Co2CuIn (P4/mmm) | DFT-r2SCAN | magnetization M: 0.86 Bohr magnetons per atom